DFT results

rev-vdW-DF2 gives α-SnS in Pnma an average electron effective mass of 0.19 m₀. When SnS (Pnma) is measured, the electron mass is 0.45 m_e (orthorhombic, density-of-states).